Computed values

GeNb(PO4)3 (R3c, #161)
functional: r²SCAN
mean Bader charge on germanium atoms: 2.76 e
mean Bader charge on niobium atoms: 3.04 e
mean Bader charge on phosphorus atoms: 3.93 e
mean Bader charge on oxygen atoms: -1.47 e

LaAgGa2 (Cmcm, #63)
functional: r²SCAN
mean Bader charge on lanthanum atoms: 1.43 e
mean Bader charge on silver atoms: -0.62 e
mean Bader charge on gallium atoms: -0.41 e

CuRh(SO4)2 (C2/m)
functional: r²SCAN
mean Bader charge on copper atoms: 1.08 e
mean Bader charge on rhodium atoms: 1.43 e
mean Bader charge on sulfur atoms: 4.04 e
mean Bader charge on oxygen atoms: -1.32 e

Pd5AgAu2 (Pbam, #55)
functional: r²SCAN
mean Bader charge on palladium atoms: 0.02 e
mean Bader charge on silver atoms: 0.23 e
mean Bader charge on gold atoms: -0.17 e

Ag2AuZnGa (P21/m, #11)
functional: r²SCAN
mean Bader charge on silver atoms: -0.08 e
mean Bader charge on gold atoms: -0.60 e
mean Bader charge on zinc atoms: 0.39 e
mean Bader charge on gallium atoms: 0.37 e

ZrNiSi2 (Immm, #71)
functional: r²SCAN
mean Bader charge on zirconium atoms: 1.57 e
mean Bader charge on nickel atoms: -1.12 e
mean Bader charge on silicon atoms: -0.23 e

CaYAuGa (P4mm, #99)
functional: r²SCAN
mean Bader charge on calcium atoms: 1.36 e
mean Bader charge on yttrium atoms: 1.63 e
mean Bader charge on gold atoms: -1.64 e
mean Bader charge on gallium atoms: -1.34 e

Ti3InO (Imma, #74)
functional: r²SCAN
mean Bader charge on titanium atoms: 0.92 e
mean Bader charge on indium atoms: -1.26 e
mean Bader charge on oxygen atoms: -1.51 e